Simulation summary

trigonal TlPdInCl6 [P312, No. 149] | r²SCAN+rVV10 | E_form -1.12 eV/atom
W2Fe5AlB2 [P4/mbm] | r2SCAN | D(E_F) 0.34 per eV per atom
tetragonal CuFeO [P4/nmm, No. 129] | r2SCAN | C11 238 GPa | C12 162 GPa | C13 136 GPa | C33 221 GPa | C44 61.9 GPa | C66 108 GPa
triclinic Au5In2Sb2 [P-1, No. 2] | r2SCAN | first-neighbor distance r(Au–Au) 2.73 Å | shortest Au–Sb bond length 2.74 Å | shortest Au–In bond length 2.81 Å
hexagonal ErMgPd [P-62m, No. 189] | r2SCAN | B_0 80 GPa
W6Mo5Mn [P-1] | r2SCAN | calculated band-gap energy (incl. SOC) 0.00 eV
RhPtGa4 [I41/amd] | r2SCAN | (ρλ)_max (worst transport axis) 10.0 ×10⁻¹⁶ Ω m²
orthorhombic Rh5Ir [Cmmm, No. 65] | r2SCAN | mean atoms-in-molecules (AIM) basin volume for Rh 13.5 Å³ | mean atoms-in-molecules (AIM) basin volume for Ir 15.2 Å³
monoclinic CrTiO4 [P2/c, No. 13] | r²SCAN+U shifted to the HSE06 gap | refractive index at 589 nm in a direction 28° from the a axis 3.05 | refractive index at 589 nm at 26° to the c axis 2.73 | refractive index at 589 nm for light polarized along b 3.20
monoclinic C8H9BrN2O [P21, No. 4] | HSE06 | calculated minimum direct band gap 4.99 eV | calculated band-gap energy (incl. SOC) 4.66 eV
tetragonal Rb4Mg3Cl10 [I4/mmm, No. 139] | r²SCAN+rVV10 | energy above the convex hull 0.0 meV atom⁻¹ | cohesive energy of the solid 3.60 eV/atom | ρ_calc 2.89 g/cm^3
Hf4FeNi [I422] | r2SCAN | Hf 5d PDOS per atom integrated over occupied states 3.1 | occupied Hf 5d band centre relative to E_F -1.83 eV | Fe 3d PDOS per atom integrated over occupied states 6.9 | occupied Fe 3d band centre relative to E_F -1.82 eV | Ni 3d PDOS per atom integrated over occupied states 8.7 | occupied Ni 3d band centre relative to E_F -2.59 eV